Computed values

the coherent Ti/TiN(100) film-substrate system, with Ti strained to the bare substrate was studied in r²SCAN+rVV10, where its biaxial misfit strain (positive if stretched) (against fcc (100) at the same volume per atom) equals 3.1 %.